Computed values

crystal; symmetry; case; functional; remark; result
amorphous InZnO_x (In/Zn = 2/1); -; O atom (bonded to 2 In and 1 Zn at 1.93 to 2.12 Å) (the lower in coupling of 2 such), melt-quench model no. 8, without defects; HSE06 on r2SCAN geometries; "such values missed their lab check; a learned potential made the glass"; C_Q(¹⁷O) 4.20 MHz
Cu2O (copper(I) oxide); #224; Cl_O–Zn_Cu pair, lowest-energy structure taken separately for each charge; DD-r2SCAN; not checked against measurements; "minimum principal component of the elastic dipole tensor for q = 0 (positive = expansive) -0.4 eV; P2 (q = 0), elastic dipole tensor eigenvalue with P1 ≤ P2 ≤ P3 (positive for expansion) 3.2 eV; P1 in the 0 charge state (elastic dipole principal values ordered P1 ≥ P2 ≥ P3, positive for dilatation of the crystal) 7.3 eV"
bare (110)-oriented Mo; -; "band of the wag of H bonded to Mo and Si (mixed with the motion of the slab's own bonds; one mode per cell) at the reacting site after the step Si2H6 → SiH3* + SiH3*, 1.1 nm² surface cell"; rev-vdW-DF2; "such values missed their lab check in r2SCAN+rVV10; the product may have lower forms"; harmonic frequency 312 cm⁻¹
product complex of the gas-phase protolysis Rh(MeCp)(chd) + HBr → Rh(chd)Br + MeCpH; -; "singlet; MeCpH: 1-methylcyclopentadiene, chd: 1,3-cyclohexadiene"; r2SCAN-D4//ωB97X-D3(BJ); not checked against measurements; enthalpy relative to the separated reactants at 298 K -46.6 kJ/mol
initially clean rutile GeO2(110) with 3.7 adsorbed HBr molecules per nm²; -; 1.07 nm² supercell; r2SCAN+rVV10; "from a provisional projection; sensitive to the slab's thickness"; "average ICOHP of the H-O bonds for added H coordinated to 1 O -8.66 eV; mean H-O bond order (ICOBI) for added H bonded to 1 O 0.71"
gas-phase dissociation Co(CO)2(NO)(NCMe) → Co(CO)2(NCMe) + NO; -; NCMe: acetonitrile; PBE0-D3(BJ)//ωB97X-D3(BJ); not checked against measurements; BDE at 0 K 1.63 eV
monoclinic HfO2; P21/c; Ba on Hf's site next to N on O's site, charge +2, spin 1/2, on the O site with 3 Hf at a mean 2.08 Å, about C1 symmetry, nucleus: Hf with 7 O at 2.06 to 2.23 Å and 1 N at 2.67 Å, 2.67 Å from the atom with the most spin; r2SCAN on HSE06 geometries; -; N↑ − N↓ in the atom's Voronoi cell 0.015 electrons
hydroxylated (-111)-oriented monoclinic ZrO2 surface with 4.5 × 10¹⁴ bridging OH/cm²; -; "band of the Hf-O stretch of O bonded to Hf and three Zr (mixed with the Zr-O stretch of O bonded to Hf and three Zr; Zr-O stretch of O bonded to Hf and Zr; one mode per cell) at the reacting site before the step O-H* + O-HfCl3* → (O)2HfCl2* + HCl (earlier: HfCl4 binds at O-H and loses Cl as HCl), 1.3 nm² surface cell"; r2SCAN+rVV10; "such values missed their lab check in r2SCAN+rVV10; less sure, as it couples to atoms that were held"; "harmonic frequency 530 cm⁻¹; harmonic wavenumber after deuteration (H → D) 533 cm⁻¹"
the aqueous cleavage of the Si-Cl bond of Si(SiH3)3-Cl (a cluster model of silicon after a halogen's etch) by water; -; 2 further explicit waters, in pure water, associative path; ωB97M-V/SMD//B3LYP-D4; this method missed its lab check; "ΔG‡ at 25 °C (maximum rise in G from the reactants or any prior minimum) 30.8 kJ/mol; log10(k_Eyring/s⁻¹) per bond at 25 °C in pure water 7.4"
a-In–Ga–Zn–O with cation ratio In:Ga:Zn = 1:4:1; -; "O atom (bonded to 3 Ga; 3.61 Å from the defect) at interstitial H (charge +1; as a hydroxyl; nearest metals Ga at 2.4 Å, Ga at 2.4 Å, Ga at 2.7 Å, In at 3.1 Å and Ga at 3.1 Å)"; HSE06 on r2SCAN geometries; "such values missed their lab check; a learned potential made the glass; the sign means little, as η is near 1"; C_Q(¹⁷O) 3.42 MHz
α-cristobalite SiO2(101) with 4.9 single silanols per nm²; -; "surface O atom (bonded to Si, and to Ge of the adsorbate; 0.3 Å below the adsorbate-free surface's top heavy atom) beside the adsorbed product of the step O-GeH3* + O3 → O-GeH2(OOOH)* (earlier: Ge2H6 binds at O-H and loses GeH3 as GeH4; GeH3 = germyl), coverage 0.61 per nm²"; r2SCAN+rVV10; the product may have lower forms; "O–Si bond length 1.61 angstrom; interatomic distance of the O-Ge bond (substrate to adsorbate) 1.77 angstrom"
IrAl; #221; Ti diffusion via vacancies, substitutional on the Ir site, paired with V_Ir; r²SCAN; -; "QB(Ti, TS) from Bader charge analysis 0.96 e; μ(Ti) at the transition state 1.02 μ_B; relaxation volume at the saddle point 8.1 Å3; d_min(Ti-Al) at the TS 2.62 angstrom; d_min(Ti-Ir) at the TS 2.64 angstrom"
an extra W atom in organosilicate glass (SiCOH) with one methyl group to each Si; -; charge +2, Fermi level at mid-gap, mean over cells' lowest sites; PBEsol on r2SCAN geometries; "not checked against measurements; the glass is a bond-switching model"; "solution energy relative to bulk W 7.73 eV; solution energy relative to an isolated W atom -1.41 eV"
wurtzite InN; P63mc; W on In's site, charge +3, no free-carrier scattering, 1e20 defects/cm³; HSE06 (partly with r2SCAN force constants) + T-matrix and Boltzmann transport; "the same calculation in r2SCAN missed its lab check on dopants that give free carriers; the defect's scattering is probably a little low; from a small supercell, whose images affect the defect strongly"; "average phonon-defect scattering rate at 0.5 THz due to force-constant changes only 0.018 ns⁻¹; average phonon-defect scattering rate at 1 THz due to force-constant changes only 0.32 ns⁻¹; average phonon-defect scattering rate at 1.5 THz due to force-constant changes only 2.0 ns⁻¹; average phonon-defect scattering rate at 2 THz due to force-constant changes only 8.2 ns⁻¹; average phonon-defect scattering rate at 3 THz due to force-constant changes only 70 ns⁻¹; average phonon-defect scattering rate at 4 THz due to force-constant changes only 88 ns⁻¹"
TiB2 (titanium diboride); #191; interstitial Au (Au_i) diffusion; RPBE on r2SCAN geometries; "not checked against measurements; may not be converged with the cell's size"; solution energy at the highest saddle point, relative to bulk Au 13.76 eV
OH-terminated anatase TiO2(001) (4.7 terminal OH nm⁻²); -; Xe atom (no bond to the surface) of reacted XeF2 (split into Xe (with no bond to the surface) and 2 × F (on Ti)), adsorbed at a surface density of 0.78 × 10¹⁴ per cm²; HSE06 ΔSCF on r2SCAN+rVV10 geometries; "its lab check passed, but had no case like this; the real surface's full reconstruction is left out; other products may be lower"; EB(Xe 3d5/2) (adsorbate-free surface E_vac = 0, calibrated to one experimental line) 675.11 eV
solid Co(tmeda)(C3H9SSi)2 (C3H9SSi has SMILES C[Si](C)(C)[S-]); -; crystalline molecular solid, C2/c symmetry, primitive-cell Z = 6; rev-vdW-DF2; -; "average Co–S bond length 2.223 angstrom; average Co–N bond length 2.113 angstrom; shortest intermolecular S···H distance 2.85 angstrom; intermolecular d_min(H···H) 2.17 angstrom; shortest intermolecular S···C distance 3.52 angstrom"
amorphous HfF4 model; -; ligand transfer F* + SnCl4 → Cl* + SnFCl3, which hands Cl to a top Hf atom (originally bonded to 6 F), 1.39 nm² supercell; r2SCAN+rVV10; "this method missed its lab check on barriers; a higher saddle may lie on the way; a lower path may exist; one site of one small amorphous model"; "energy barrier from the adsorbed state 0.36 eV; transition-state energy relative to the separated reactants -0.51 eV; reverse activation barrier relative to the adsorbed products 0.00 eV; max_(i<j) (Ej − Ei) along the reaction path, including desorption 1.38 eV"
Nb (niobium metal); #229; Ca_Nb; r²SCAN; not checked against measurements; solution energy of Ca relative to bulk Ca 2.67 eV
the reaction Ti(CH3)2Cp2* → Ti(CH3)2(Cp)* + (Cp)* on Si-terminated C54-TiSi2(111) precovered with 3.9 N(CH3)2 per nm²; -; 1.82 nm² cell; RPBE//rev-vdW-DF2; "the search may have missed a lower arrangement of the layer; a lower path may have been missed; only an estimate, as no saddle converged"; apparent activation barrier, referenced to the gas-phase reactant 3.37 eV
amorphous InGaO_x (In/Ga = 1/2); -; "Ga atom (bonded to 4 O; 2.95 Å from the defect) at an O vacancy holding two H (charge +2; as one H on metal and a hydroxyl; the missing O was bonded to 3 Ga; nearest metals Ga at 1.8 Å, Ga at 2.3 Å, Ga at 2.7 Å, Ga at 3.0 Å and Ga at 3.0 Å)"; r²SCAN; "such values missed their lab check; a learned potential made the glass"; "NQCC C_Q for Ga-71 22.5 MHz; EFG asymmetry parameter η 0.46"
solid PdCl2; Pnnm; etch reaction PdCl2(s) + 2 HNMe2(g) → Pd(NMe2)2(g) + 2 HCl(g); HSE06-D3(BJ)//r2SCAN+rVV10; only r2SCAN+rVV10 has a lab check's verdict; energy of the overall reaction per atom removed 4.02 eV
aqueous conversion of [La(C6H4O2)(OH)(H2O)4] (distorted pentagonal bipyramidal, singlet, ligand bound by 2 phenolic O) to [La(C6H4O2)(OH)(H2O)3] (trigonal prismatic, singlet, ligand bound by 2 phenolic O); -; "balanced by liquid water; ligand, in any protonation state: catecholate"; ωB97M-V/SMD//B3LYP-D4 with no outer waters; not checked against measurements; ΔG°(25 °C) -9.0 kJ/mol
amorphous In-Ga-Zn oxide (In:Ga:Zn = 1:2:1); -; "Ga atom (with a share of the trapped electrons; neighbours O at 1.88, 1.97 and 2.03 Å; nearest metal Zn at 2.71 Å; 1.57 Å from the defect) at an O vacancy (charge 0; the missing O was bonded to 1 In, 1 Ga and 1 Zn; nearest metals Ga at 1.6 Å, Zn at 1.8 Å, In at 2.5 Å, Zn at 3.2 Å and Ga at 3.3 Å)"; r²SCAN; "such values missed their lab check; a learned potential made the glass"; "NQCC C_Q for Ga-71 -26.1 MHz; EFG asymmetry parameter η 0.58"
zinc-blende gallium(III) arsenide; #216; B_Ga–V_Ga pair, charge 0, spin 3/2, about Cs symmetry, nucleus: As with 4 Ga at 2.45 to 2.47 Å, 7.27 Å from the atom with the most spin, mean of 2 alike; DD-PBE0 on HSE06 geometries; "the ground state is unsure; rough, as it's sensitive to the k-mesh"; ⁷⁵As NQCC 19.3 MHz
amorphous In-Ga-Zn oxide (In:Ga:Zn = 4:1:1); -; "In atom (bonded to 4 O and 1 H; to 5 O without the defect; 2.02 Å from the defect) at an O vacancy holding one H (charge -1; as H on metal; the missing O was bonded to 3 In; nearest metals In at 2.0 Å, In at 2.1 Å, In at 2.3 Å, In at 3.1 Å and In at 3.3 Å)"; LAK on r2SCAN geometries; "such values missed their lab check, which had only other elements; a learned potential made the glass; metals trap two of the electrons, and in HSE06 such forms are almost never as stable as charge +1; includes a lasting rearrangement of the glass"; ¹¹⁵In nuclear quadrupole coupling constant (C_Q) 289 MHz
amorphous Ga-Zn oxide (Ga:Zn = 1:1); -; "Ga atom (neighbours O at 1.80, 1.85 and 1.87 Å; H at 1.57 Å; nearest metal Zn at 3.00 Å; 1.57 Å from the defect) at an O vacancy holding two H (charge 0; as two H on metals; the missing O was bonded to 2 Ga and 1 Zn; nearest metals Ga at 1.7 Å, Ga at 2.0 Å, Zn at 2.4 Å, Zn at 3.0 Å and Zn at 3.3 Å)"; HSE06 ΔSCF on r2SCAN geometries; "not checked against measurements; a learned potential made the glass"; Ga 2p binding energy relative to the average for gallium in the defect-free film -0.64 eV
α-Ga2O3 (R-3c) with Ce at 3.12% of the Ga positions and a dopant density of 1.3 × 10²¹ /cm³; -; neutral dopants on a regular lattice, r2SCAN cell of the dopant-free crystal, SOC off; LAK on r2SCAN geometries; "not checked against measurements; dopant states pin the Fermi level, so the carrier count is an estimate"; "conduction-band velocity normalised to the undoped value, after correction for supercell folding, at the energy to which one electron per dopant would fill the band 0.97; unfolded CB spectral weight at EF assuming 1 e⁻ per dopant 90 %; cerium admixture in the conduction band at the level reached if each dopant gave one electron 3.3 %; replaced-atom character of the undoped conduction band at the energy corresponding to a filling of one electron per dopant 1.7 %"
Ca/Hf co-doped BaTiO3 perovskite (2 Ca replacing Ba and 2 Hf replacing Ti per 8 f.u.); -; one SQS configuration, stress-free cell, SG Cm, axes ordered a ≤ b ≤ c (pseudocubic), single domain, 0 K, fixed strain; GGA-PBEsol; "the same calculation in r2SCAN+rVV10 missed its lab check; functionals disagree over twofold along one direction; the cell is polar, so this may be a frozen ferroelectric's response; its symmetry isn't settled"; "orientationally averaged static dielectric constant 52.6; static dielectric constant along a 65.7; b-axis static k value 65.7; static dielectric tensor component εcc 26.2"
a-In–Ga–Zn–O with cation ratio In:Ga:Zn = 10:1:1; -; "In atom (with a share of the trapped electrons; neighbours O at 2.17, 2.20, 2.25 and 2.27 Å; nearest metal In at 2.98 Å; 1.91 Å from the defect) at an O vacancy holding one H (charge -1; as H on metal; the missing O was bonded to 4 In; nearest metals In at 1.7 Å, In at 1.9 Å, In at 2.6 Å, In at 2.6 Å and In at 4.0 Å)"; r2SCAN ΔSCF; "not checked against measurements; a learned potential made the glass; it may ionize in a larger cell; metals trap two of the electrons, and in HSE06 such forms are almost never as stable as charge +1; without the cell's charged background, about 0.2 eV higher per unit of positive charge"; In 3d binding energy relative to the average for indium in the defect-free film -0.13 eV
the reaction SiHBr* → SiBr* + H* on Si-terminated HfSi(210) (axes b < c < a); -; -; RPBE//rev-vdW-DF2; not checked against measurements; reaction energy at infinite separation of the adsorbed species 0.20 eV
monoclinic gallium(III) oxide; -; C_O–Ge_Ga pair, charge 0, at a 3-fold site of O and a 4-fold site of Ga, C1 symmetry, local vibrational mode: the highest of 2, mainly a stretch of Ge-C; r²SCAN; its lab check passed, but had no case like this; "harmonic vibrational frequency 907 cm⁻¹; vibrational frequency in the harmonic approximation with the defect's C labelled as ¹³C rather than ¹²C 875 cm⁻¹"